At the r²SCAN level, the neutral H interstitial (Hᵢ) in cubic LaScGa₂ [Fm3̄m, #225] (32 atoms per supercell, pure elements as reference) (remark: doubtful) shows an energy of formation of 0.14 eV.

At the HSE06 level, a (112̄0) slab of rhombohedral In₃Te [R3̄m, #166] (film 4.1 angstroms in thickness) (remark: doubtful: it includes the strain energy of another functional's geometry) shows a γ_surf of 0.31 J m⁻².

At the HSE06 level, ScBN2 [P3m1] shows a calculated electronic band gap of 3.36 eV.

At the SevenNet-0 (machine-learned potential) level, orthorhombic Ti₂CoNi [Amm2, #38] shows a formation enthalpy of -0.43 eV/atom.

According to PBEsol, N on the S site (N_S) (site 3 of 3) in monoclinic CdZn₃S₃Te [Cm, #8] (1 out of 12) has a calculated gap between the highest occupied and lowest unoccupied levels of 0.000 eV.

According to LDA, cubic AgRh₅Se₈ [F4̄3m, #216] has a formation enthalpy of -0.35 eV/atom.

At the PBEsol level, a neutral native Ga interstitial (Gaᵢ) in tetragonal La₃GaO [P4/mmm, #123] (25-atom simulation cell) shows a mean density of states in a window of roughly ±0.4 eV centred on E_F of 0.789 states/eV per atom.

According to r²SCAN, a neutral Mg-on-Ag antisite defect (Mg_Ag) in tetragonal BaMg₂Ag₄ [I4/mmm, #139] (28-atom simulation cell) has an average outward movement of the atoms coordinating the defect site of 0.025 angstrom and a maximum change in position of a host atom of 0.107 angstrom.

According to r²SCAN, a (112̄0) slab of trigonal SrRh₂O₆ [P3̄1m, #162] (film 5.2 angstroms in thickness) has a γ_surf of 1.00 J m⁻².

According to TM, a neutral Zn vacancy (V_Zn) (5-fold site) in monoclinic Y₂AuZn₅ [P2₁/m, #11] (32 atoms per supercell, pure elements as reference) (remark: doubtful: it includes the strain energy of another functional's geometry) has an energy of formation of 1.41 eV.

According to AM05, Sc5SiSe4 [I4/m] has a mean density of states in a window of roughly ±0.4 eV centred on E_F of 0.484 states/eV per atom.

At the HSE06 level, a (100)-cut slab of potassium cuprate(III) (~9 Å thick, outermost K replaced by Rb) shows an electron affinity χ of 2.12 eV.

According to r2SCAN+D3(BJ), P substituting for Se (site 1 of 4) in 4H-NbSe2 [P-6m2] (1 in 24) has a lattice parameter a of 3.461 angstrom, a cell parameter along the c axis of 25.06 angstrom, a ⟨d_NN⟩ (dopant site, 3-fold coordination) of 2.439 angstrom and a relative change in volume per atom of -0.467 %.

According to PBEsol, CaFeO2Cl [C2/m] (remark: not the ground state; doubtful: the moment doesn't fit the electron count, so bands are partly filled on this k-mesh) has a mean density of states in a window of roughly ±0.4 eV centred on E_F of 0.417 states/eV per atom, a spin polarization near the Fermi level of -45.42 % and a maximum local spin moment of 3.041 μ_B.

According to HSE06, tetragonal MoAl [P4/nmm, #129] has a calculated electronic band gap of 0.00 eV.

At the r²SCAN level, a (101) slab of tetragonal Ba₃Sr₄ [I4/mmm, #139] (film 9.5 angstroms in thickness) shows a mean nearest-neighbour distance of 4.189 angstrom, an extent of the slab's atomic coordinates along the surface normal of 8.915 angstrom and a smallest interatomic separation of 4.095 angstrom.

At the HSE06 level, monoclinic WInO₄ [P2₁/c, #14] (remark: doubtful: it includes the strain energy of another functional's geometry) shows a formation enthalpy of -1.76 eV/atom.

According to r2SCAN+D3(BJ)-ATM+SOC, Mg2AuAg [Fm-3m] has a mean density of states in a window of roughly ±0.2 eV centred on E_F of 0.258 states/eV per atom and an avg. Fermi velocity v_F of 12.79 10⁵ m/s.

According to SevenNet-0 (machine-learned potential), Y substituting for Sr in Sr2TiAlO6 [Fm-3m] (1 in 8) has a substitution energy of -2.88 eV.

According to rVV10, hexagonal TiMo₂TaS₈ [P6̄m2, #187] has a lattice parameter a of 3.289 angstrom and a cell parameter along the c axis of 24.59 angstrom.

According to HSE06, P on the As site (P_As) (site 1 of 3) in orthorhombic Ba₂AuCu₃As₄ [C222, #21] (1 out of 12) has a mean density of states in a window of roughly ±0.4 eV centred on E_F of 0.289 states/eV per atom.

At the TM level, a (110) film of VNi (about 9 Å thick ({100} on the underlying cubic axes), with Pt for the outermost Ni) shows a mean density of states in a window of roughly ±0.2 eV centred on E_F of 1.185 states/eV per atom.

According to vdW-DF3-opt1, orthorhombic Y₄PtAl₃ [Pmm2, #25] has a mean density of states in a window of roughly ±0.4 eV centred on E_F of 0.858 states/eV per atom.

At the PBEsol+DMFT level, monoclinic Fe₂Pt₂Pd₅ [C2/m, #12] shows a maximum dynamically screened moment of a d shell in the paramagnetic state of 2.898 μ_B and a largest instantaneous d-shell magnetic moment of 3.032 μ_B.